{"compound": "WIrCu", "space_group": "I4mm", "method": "PBEsol", "R at 589 nm [%]": 51.95, "refractive index at a wavelength of 589 nm": 3.725, "imaginary refractive index (589 nm)": 2.947, "refractive index at a wavelength of 193 nm": 1.311}
{"compound": "CSe2", "space_group": "No. 164", "method": "r2SCAN+rVV10", "R at 589 nm [%]": 53.42, "refractive index at a wavelength of 589 nm": 2.619, "imaginary refractive index (589 nm)": 3.065, "refractive index at a wavelength of 193 nm": 0.739, "imaginary refractive index (193 nm)": 2.639}